Crystal & Symmetry & Case & Method & Remark & Result \\
\hline
BN & F-43m & B on N's site, in its lowest form at each charge & DD-r2SCAN & not checked against measurements & isotropic principal value of the elastic dipole (positive if it expands the crystal) (charge -2, Fermi level at the valence band top) 14.7 eV \\
rocksalt zirconium nitride & Fm$\bar{3}$m & ruthenium incorporated on the zirconium sublattice & DFT (r2SCAN) & not checked against measurements & isotropic principal value of the elastic dipole (positive if it expands the crystal) -6.3 eV \\
body-centered cubic tantalum & - & substitutional copper impurity & DFT (PBEsol) & this method missed its lab check & isotropic principal value of the elastic dipole (positive if it expands the crystal) -6.8 eV \\
B2 ruthenium aluminide & Pm$\bar{3}$m & tin incorporated on the ruthenium sublattice & RPBE & not checked against measurements & isotropic principal value of the elastic dipole (positive if it expands the crystal) 11.1 eV \\
3C-silicon carbide & - & oxygen incorporated on the carbon sublattice, most stable configuration of each charge state & DD-r2SCAN & not checked against measurements & isotropic principal value of the elastic dipole (positive if it expands the crystal) (charge +1, Fermi level at the valence band top) -1.6 eV \\
diamond-cubic Ge & Fd-3m & interstitial Ge, in its lowest form at each charge & DFT (r2SCAN) & - & isotropic principal value of the elastic dipole (positive if it expands the crystal) (charge +2, Fermi level at the valence band top) 11.4 eV \\
c-silicon & - & silver in an interstitial position, minimum-energy geometry along the jump path & hybrid DFT (HSE06) & the same calculation in r2SCAN missed its lab check & isotropic principal value of the elastic dipole (positive if it expands the crystal) (charge +1, Fermi level at the valence band top) 8.8 eV \\
face-centered cubic gold & - & substitutional yttrium impurity & DFT (r2SCAN) & the same calculation in PBEsol missed its lab check & isotropic principal value of the elastic dipole (positive if it expands the crystal) 8.1 eV \\
NiSi2 & Fm-3m & S on Si's site & RPBE & not checked against measurements & isotropic principal value of the elastic dipole (positive if it expands the crystal) 3.1 eV \\
zincblende SiGe & - & nitrogen incorporated on the silicon sublattice, ordered alloy, lowest-energy configuration for each charge state & DD-r2SCAN & not checked against measurements & isotropic principal value of the elastic dipole (positive if it expands the crystal) (charge +1, Fermi level at the valence band top) -11.2 eV \\
zincblende indium phosphide & - & oxygen incorporated on the phosphorus sublattice, most stable configuration of each charge state & DFT (r2SCAN) & - & isotropic principal value of the elastic dipole (positive if it expands the crystal) (charge 0) -8.1 eV \\
zincblende gallium phosphide & - & copper in an interstitial position, minimum-energy geometry along the jump path & DFT (r2SCAN) & not checked against measurements & isotropic principal value of the elastic dipole (positive if it expands the crystal) (charge +1, Fermi level at the valence band top) 4.9 eV \\
B1 magnesium oxide & - & magnesium vacancy, most stable configuration of each charge state & HSEsol & not checked against measurements & isotropic principal value of the elastic dipole (positive if it expands the crystal) (charge -2, Fermi level at the valence band top) 4.7 eV \\
diamond (carbon) & - & substitutional yttrium impurity, most stable configuration of each charge state & DD-r2SCAN & - & isotropic principal value of the elastic dipole (positive if it expands the crystal) (charge -1, Fermi level at the valence band top) 51.3 eV \\
Rh & Fm-3m & Cr on Rh's site & RPBE & the same calculation in PBEsol missed its lab check & isotropic principal value of the elastic dipole (positive if it expands the crystal) -2.2 eV \\
fluorite-type CoSi2 & Fm-3m & Ni on Co's site & RPBE & not checked against measurements & isotropic principal value of the elastic dipole (positive if it expands the crystal) 0.9 eV \\
fluorite calcium fluoride & - & oxygen incorporated on the fluorine sublattice, most stable configuration of each charge state & DFT (r2SCAN) & not checked against measurements & isotropic principal value of the elastic dipole (positive if it expands the crystal) (charge -1, Fermi level at the valence band top) 3.1 eV \\
bcc tungsten & - & substitutional molybdenum impurity & RPBE & the same calculation in PBEsol missed its lab check & isotropic principal value of the elastic dipole (positive if it expands the crystal) -0.6 eV \\
L12 scandium trialuminide & - & zinc incorporated on the scandium sublattice & DFT (PBEsol) & not checked against measurements & isotropic principal value of the elastic dipole (positive if it expands the crystal) 0.0 eV \\
body-centered cubic molybdenum & - & substitutional rhodium impurity & DFT (r2SCAN) & the same calculation in PBEsol missed its lab check & isotropic principal value of the elastic dipole (positive if it expands the crystal) -3.0 eV \\
B2 NiAl & Pm-3m & P on Ni's site & RPBE & not checked against measurements & isotropic principal value of the elastic dipole (positive if it expands the crystal) 4.8 eV \\
bcc Fe & Im-3m & Zr on Fe's site & RPBE & this method missed its lab check & isotropic principal value of the elastic dipole (positive if it expands the crystal) 12.2 eV \\
platinum (Pt) & Fm$\bar{3}$m & substitutional lithium impurity & RPBE & the same calculation in PBEsol missed its lab check & isotropic principal value of the elastic dipole (positive if it expands the crystal) -5.4 eV \\
zincblende gallium arsenide & F$\bar{4}$3m & phosphorus incorporated on the gallium sublattice, most stable configuration of each charge state & DD-r2SCAN & - & isotropic principal value of the elastic dipole (positive if it expands the crystal) (charge +1, Fermi level at the valence band top) 1.5 eV \\